Simulation summary

Si–Sn pair (neutral atoms, isolated), energies in the center-of-mass system, collision at zero impact parameter, lowest state found | scalar-relativistic PBE0 (remark: not checked against measurements) | r<sub>min</sub> at 1000 eV: 0.549 Å | r<sub>min</sub> at 3000 eV: 0.3712 Å
Tc–Au pair (neutral atoms, isolated), energies in the center-of-mass system, collision at zero impact parameter, lowest state found | scalar-relativistic r2SCAN (remark: not checked against measurements; r2SCAN's free Tc atom has a configuration that isn't the lowest in CCSD(T)) | r<sub>min</sub> at 1 eV: 1.949 Å | r<sub>min</sub> at 3 eV: 1.866 Å | r<sub>min</sub> at 10 eV: 1.692 Å | r<sub>min</sub> at 30 eV: 1.472 Å | r<sub>min</sub> at 100 eV: 1.203 Å
Y–Tc pair (neutral atoms, isolated), energies in the center-of-mass system, collision at zero impact parameter, lowest state found | scalar-relativistic ωB97M-V (remark: not checked against measurements) | r<sub>min</sub> at 1 eV: 1.750 Å | r<sub>min</sub> at 3 eV: 1.672 Å | r<sub>min</sub> at 10 eV: 1.530 Å | r<sub>min</sub> at 30 eV: 1.353 Å | r<sub>min</sub> at 100 eV: 1.122 Å | r<sub>min</sub> at 300 eV: 0.904 Å
Ar–Bi pair (neutral atoms, isolated), energies in the center-of-mass system, collision at zero impact parameter, lowest state found | scalar-relativistic CCSD(T) (remark: not checked against measurements; lacks spin-orbit coupling, which matters here) | r<sub>min</sub> at 1 eV: 2.706 Å | r<sub>min</sub> at 3 eV: 2.258 Å | r<sub>min</sub> at 10 eV: 1.831 Å | r<sub>min</sub> at 30 eV: 1.513 Å | r<sub>min</sub> at 100 eV: 1.178 Å
I–Ba pair (neutral atoms, isolated), energies in the center-of-mass system, collision at zero impact parameter, lowest state found | scalar-relativistic MP2 (remark: not checked against measurements) | r<sub>min</sub> at 1 eV: 2.302 Å | r<sub>min</sub> at 3 eV: 2.206 Å | r<sub>min</sub> at 10 eV: 1.999 Å | r<sub>min</sub> at 30 eV: 1.723 Å | r<sub>min</sub> at 100 eV: 1.358 Å | r<sub>min</sub> at 300 eV: 1.042 Å
Sc–Zr pair (neutral atoms, isolated), energies in the center-of-mass system, collision at zero impact parameter, lowest state found | scalar-relativistic PBE0 (remark: not checked against measurements) | r<sub>min</sub> at 1 eV: 1.798 Å | r<sub>min</sub> at 3 eV: 1.699 Å | r<sub>min</sub> at 10 eV: 1.527 Å | r<sub>min</sub> at 30 eV: 1.313 Å | r<sub>min</sub> at 100 eV: 1.046 Å | r<sub>min</sub> at 300 eV: 0.810 Å
P–Zn pair (neutral atoms, isolated), energies in the center-of-mass system, collision at zero impact parameter, lowest state found | scalar-relativistic LDA (remark: not checked against measurements) | r<sub>min</sub> at 1 eV: 1.724 Å | r<sub>min</sub> at 3 eV: 1.606 Å | r<sub>min</sub> at 10 eV: 1.402 Å | r<sub>min</sub> at 30 eV: 1.163 Å | r<sub>min</sub> at 100 eV: 0.895 Å | r<sub>min</sub> at 300 eV: 0.688 Å
Al–La pair (neutral atoms, isolated), energies in the center-of-mass system, collision at zero impact parameter, lowest state found | scalar-relativistic MP2 (remark: not checked against measurements) | r<sub>min</sub> at 1 eV: 2.075 Å | r<sub>min</sub> at 3 eV: 1.931 Å | r<sub>min</sub> at 10 eV: 1.686 Å | r<sub>min</sub> at 30 eV: 1.421 Å | r<sub>min</sub> at 100 eV: 1.094 Å | r<sub>min</sub> at 300 eV: 0.796 Å
Ca–Se pair (neutral atoms, isolated), energies in the center-of-mass system, collision at zero impact parameter, lowest state found | scalar-relativistic LDA (remark: not checked against measurements) | r<sub>min</sub> at 1 eV: 1.797 Å | r<sub>min</sub> at 3 eV: 1.726 Å | r<sub>min</sub> at 10 eV: 1.563 Å | r<sub>min</sub> at 30 eV: 1.318 Å | r<sub>min</sub> at 100 eV: 1.035 Å | r<sub>min</sub> at 300 eV: 0.776 Å
Co–Br pair (neutral atoms, isolated), energies in the center-of-mass system, collision at zero impact parameter, lowest state found | scalar-relativistic CCSD(T) (remark: not checked against measurements) | r<sub>min</sub> at 1 eV: 1.691 Å | r<sub>min</sub> at 3 eV: 1.616 Å | r<sub>min</sub> at 10 eV: 1.458 Å | r<sub>min</sub> at 30 eV: 1.253 Å | r<sub>min</sub> at 100 eV: 1.005 Å | r<sub>min</sub> at 300 eV: 0.794 Å
Mo–Ru pair (neutral atoms, isolated), energies in the center-of-mass system, collision at zero impact parameter, lowest state found | scalar-relativistic MP2 (remark: not checked against measurements) | r<sub>min</sub> at 300 eV: 0.903 Å | r<sub>min</sub> at 1000 eV: 0.679 Å | r<sub>min</sub> at 3000 eV: 0.4813 Å
Y–Sb pair (neutral atoms, isolated), energies in the center-of-mass system, collision at zero impact parameter, lowest state found | scalar-relativistic CCSD(T) (remark: not checked against measurements) | r<sub>min</sub> at 3000 eV: 0.4932 Å
an isolated pair of neutral He and Cd atoms, lowest electronic state found, head-on collision, by centre-of-mass energy | scalar-relativistic ωB97M-V (remark: not checked against measurements) | r<sub>min</sub> at 1 eV: 1.941 Å | r<sub>min</sub> at 3 eV: 1.554 Å | r<sub>min</sub> at 10 eV: 1.200 Å | r<sub>min</sub> at 30 eV: 0.925 Å | r<sub>min</sub> at 100 eV: 0.649 Å | r<sub>min</sub> at 300 eV: 0.4485 Å
V–Cd pair (neutral atoms, isolated), energies in the center-of-mass system, collision at zero impact parameter, lowest state found | scalar-relativistic PBE0 (remark: not checked against measurements) | r<sub>min</sub> at 1 eV: 2.194 Å | r<sub>min</sub> at 3 eV: 1.980 Å | r<sub>min</sub> at 10 eV: 1.670 Å | r<sub>min</sub> at 30 eV: 1.384 Å | r<sub>min</sub> at 100 eV: 1.079 Å | r<sub>min</sub> at 300 eV: 0.827 Å
Mo–W pair (neutral atoms, isolated), energies in the center-of-mass system, collision at zero impact parameter, lowest state found | scalar-relativistic Hartree-Fock (remark: not checked against measurements) | r<sub>min</sub> at 300 eV: 0.941 Å | r<sub>min</sub> at 1000 eV: 0.711 Å | r<sub>min</sub> at 3000 eV: 0.523 Å
I–Lu pair (neutral atoms, isolated), energies in the center-of-mass system, collision at zero impact parameter, lowest state found | scalar-relativistic r2SCAN (remark: not checked against measurements) | r<sub>min</sub> at 1 eV: 2.062 Å | r<sub>min</sub> at 3 eV: 1.985 Å | r<sub>min</sub> at 10 eV: 1.814 Å | r<sub>min</sub> at 30 eV: 1.575 Å | r<sub>min</sub> at 100 eV: 1.261 Å | r<sub>min</sub> at 300 eV: 0.993 Å
an isolated pair of neutral Zn and Lu atoms, lowest electronic state found, head-on collision, by centre-of-mass energy | scalar-relativistic MP2 (remark: not checked against measurements) | r<sub>min</sub> at 1 eV: 2.263 Å | r<sub>min</sub> at 10 eV: 1.657 Å | r<sub>min</sub> at 30 eV: 1.368 Å | r<sub>min</sub> at 100 eV: 1.092 Å
Be–Y pair (neutral atoms, isolated), energies in the center-of-mass system, collision at zero impact parameter, lowest state found | scalar-relativistic MP2 (remark: not checked against measurements) | r<sub>min</sub> at 1 eV: 2.081 Å | r<sub>min</sub> at 30 eV: 1.063 Å | r<sub>min</sub> at 100 eV: 0.781 Å | r<sub>min</sub> at 300 eV: 0.543 Å | r<sub>min</sub> at 1000 eV: 0.3471 Å | r<sub>min</sub> at 3000 eV: 0.2035 Å
Na–Tl pair (neutral atoms, isolated), energies in the center-of-mass system, collision at zero impact parameter, lowest state found | scalar-relativistic ωB97M-V (remark: not checked against measurements) | r<sub>min</sub> at 300 eV: 0.785 Å | r<sub>min</sub> at 1000 eV: 0.551 Å | r<sub>min</sub> at 3000 eV: 0.3787 Å
As–Kr pair (neutral atoms, isolated), energies in the center-of-mass system, collision at zero impact parameter, lowest state found | scalar-relativistic Hartree-Fock (remark: not checked against measurements) | r<sub>min</sub> at 1 eV: 2.771 Å | r<sub>min</sub> at 3 eV: 2.324 Å | r<sub>min</sub> at 10 eV: 1.765 Å | r<sub>min</sub> at 30 eV: 1.437 Å | r<sub>min</sub> at 100 eV: 1.110 Å | r<sub>min</sub> at 300 eV: 0.839 Å
Ca–Rb pair (neutral atoms, isolated), energies in the center-of-mass system, collision at zero impact parameter, lowest state found | scalar-relativistic CCSD(T) (remark: not checked against measurements) | r<sub>min</sub> at 1000 eV: 0.551 Å
Se–Cs pair (neutral atoms, isolated), energies in the center-of-mass system, collision at zero impact parameter, lowest state found | scalar-relativistic ωB97M-V (remark: not checked against measurements) | r<sub>min</sub> at 1000 eV: 0.683 Å | r<sub>min</sub> at 3000 eV: 0.4794 Å
an isolated pair of neutral Ge and Pd atoms, lowest electronic state found, head-on collision, by centre-of-mass energy | scalar-relativistic CCSD(T) (remark: not checked against measurements) | r<sub>min</sub> at 1 eV: 1.728 Å | r<sub>min</sub> at 3 eV: 1.663 Å | r<sub>min</sub> at 10 eV: 1.524 Å | r<sub>min</sub> at 30 eV: 1.339 Å | r<sub>min</sub> at 100 eV: 1.102 Å | r<sub>min</sub> at 300 eV: 0.868 Å
Ne–Ta pair (neutral atoms, isolated), energies in the center-of-mass system, collision at zero impact parameter, lowest state found | scalar-relativistic Hartree-Fock (remark: not checked against measurements; lacks spin-orbit coupling, which matters here) | r<sub>min</sub> at 1 eV: 2.123 Å | r<sub>min</sub> at 3 eV: 1.792 Å | r<sub>min</sub> at 10 eV: 1.493 Å | r<sub>min</sub> at 30 eV: 1.232 Å | r<sub>min</sub> at 100 eV: 0.944 Å | r<sub>min</sub> at 300 eV: 0.717 Å